Calculated properties

DFT (PBE) run on Ba7Cu4S4(0001) slab (P-3m1, #164) finished: surface energy γ = 0.20 J m⁻²
DFT (PBE) run on La2Os (Pnnm), (110) surface finished: surface energy γ = 0.67 J m⁻²